First-principles data

| Formula | Symmetry | Theory | Result |
|---|---|---|---|
| PbCr<sub>2</sub>Se<sub>4</sub> | #10 | r2SCAN | enthalpy of formation -0.74 eV per atom |
| HfTa<sub>3</sub>C<sub>4</sub> | #166 | r2SCAN | density ρ 14.00 g cm⁻³; signed distance to the hull of all other phases (positive above) 1 meV atom⁻¹; cohesive energy per atom 8.39 eV per atom; total density of states (TDOS) at E<sub>F</sub> 0.27 per eV per atom |
| Au3TaTe4 | P-43m | r2SCAN | magnetic moment per atom 0.00 μB/atom |
| MgPd(SO<sub>4</sub>)<sub>2</sub> | #14 | HSE06 | theoretical minimum direct band gap 3.28 eV |